First-principles data

## ScNi2Zn (Immm)
HISS results
volume per atom: 13.5 Å^3/atom

## Ba4Zn2Sb3P (Cm)
r²SCAN results
volume per atom: 34.3 Å^3/atom

## Zr5Ru3 (P4/mmm)
MACE-MPA-0 (machine-learned potential) results
volume per atom: 18.8 Å^3/atom

## CrNi5 (P-62m)
HSE06 results
remark: doubtful
volume per atom: 11.7 Å^3/atom